Simulation summary

When Heusler Co₂FeIn is calculated with DFT-PBEsol (remark: doubtful), the electronic DOS in a window of about ±0.2 eV centered on the Fermi energy is 0.341 states/eV per atom and the spin polarisation near the Fermi level is 23.91 %.
We ran DFT (LDA) on a (100) slab of tetragonal MnNaP (P4/nmm) (7.5 Å film) and found that its electronic DOS in a window of about ±0.2 eV centered on the Fermi energy is 0.658 states/eV per atom, its spin polarisation near the Fermi level is -59.99 % and its maximum local spin moment is 2.768 μ_B.
We ran WC on a (111) slab of gamma′-Co₃Ta (4.1 Å film) and found that its electronic DOS in a window of about ±0.2 eV centered on the Fermi energy is 1.846 states/eV per atom.
When a (0001) slab of rhombohedral ordered Sn₀.₅Ge₀.₅ (R3̄m) (21.5 Å film, hydrogen-capped) is calculated with DFT-PBE (remark: doubtful), the electronic DOS in a window of about ±0.2 eV centered on the Fermi energy is 0.034 states/eV per atom.
We ran DFT-r2SCAN on a (112̄0) slab of hexagonal ILa₂Ni₂ (P6̄m2) (4.1 Å film) (remark: doubtful) and found that its electronic DOS in a window of about ±0.2 eV centered on the Fermi energy is 0.490 states/eV per atom.
When hexagonal CuRh (P6̄m2) is calculated with DFT-r2SCAN, the electronic DOS in a window of about ±0.2 eV centered on the Fermi energy is 1.035 states/eV per atom and the Fermi velocity averaged over the Fermi surface is 3.682 10⁵ m/s.
When tetragonal CeFeSi (P4/nmm) is calculated with DFT-PBEsol (remark: doubtful), the electronic DOS in a window of about ±0.2 eV centered on the Fermi energy is 1.271 states/eV per atom and the spin polarisation near the Fermi level is 30.60 %.
We ran DFT-PBE on a (100) slab of ε-Cu₃Sn (Pmmn) (6.4 Å film) and found that its electronic DOS in a window of about ±0.2 eV centered on the Fermi energy is 0.364 states/eV per atom.